Calculated properties

formula & space group & functional & lightness (L*) & CIE 1976 a* coordinate & b* (CIELAB color) & chroma in the CIE L*a*b* colour space \\
\hline
Sr3GaTi2O9 & P-3m1, no. 164 & r2SCAN & 41 & -1 & -7 & 7 \\
Y2Zn2In3 & Cmcm, no. 63 & r2SCAN & 81 & -3 & 3 & 4 \\
CaAu2Si2 & I4/mmm, no. 139 & r2SCAN & 71 & 2 & -9 & 9 \\
Sr2InSnN & P21/m & r2SCAN+rVV10 & 72 & -2 & -3 & 3 \\
ordered Hf0.25Ti0.75C & Pm-3m, no. 221 & r2SCAN & 74 & 0.00 & 1 & 1 \\
Mn2IrSi & I-4m2, no. 119 & r2SCAN & 78 & -2 & 1 & 2 \\
Ti6ZnIn & P4/mmm, no. 123 & r2SCAN & 79 & 3 & 4 & 5 \\
TiV2Mo3B4 & Amm2, no. 38 & r2SCAN & 79 & 1 & 3 & 3 \\
SrMg3Ga2 & C2/m, no. 12 & r2SCAN & 82 & 1 & -1 & 1 \\
YMgNi & P-62m, no. 189 & r2SCAN & 83 & -2 & 3 & 4 \\
La2PdCu3As4 & P-4m2, no. 115 & r2SCAN & 77 & 0.00 & 0.00 & 1 \\
Rh2AuZn3 & Cmmm, no. 65 & r2SCAN & 79 & 0.00 & 3 & 3 \\
Sr2C2At & C2/c, no. 15 & r2SCAN+rVV10 & 44 & 2 & 5 & 6 \\
Nb2Ru3Pt3 & Pmmm & r2SCAN & 84 & 0.00 & -1 & 1 \\
AuInBi & C2/m, no. 12 & r2SCAN+rVV10 & 89 & 0.00 & 4 & 4 \\
Co5Si & P4/mmm, no. 123 & r2SCAN & 81 & -2 & 4 & 5 \\